Computed values

An O atom (bonded to 1 In and 3 Zn; 2.66 Å from the defect) at an O vacancy holding one H (charge +1; as H on metal; the missing O was bonded to 1 In and 3 Zn; nearest metals Zn at 1.9 Å, Zn at 2.0 Å, In at 2.0 Å, Zn at 2.8 Å and Zn at 3.3 Å) in amorphous InGaZnO4 was studied in HSE06 on r²SCAN geometries (remark: such values missed their lab check; a learned potential made the glass; includes a lasting rearrangement of the glass), where its nuclear quadrupole coupling constant C_Q of ¹⁷O equals 3.86 MHz.